Simulation summary

Calculations on tetragonal Li3RuH7 (P42/mnm) with r2SCAN shifted to the HSE06 gap yield a refractive index at 589 nm (E ⊥ c) of 2.02 and a n (E ∥ c, λ = 589 nm) of 2.08. With r2SCAN+U shifted to the HSE06 gap, we obtain for LaMn2O5 (Pbam) an a-axis refractive index at 589 nm of 2.23, a refractive index for 589 nm light polarised parallel to the b-axis of 2.41 and a n (E ∥ c, λ = 589 nm) of 2.41.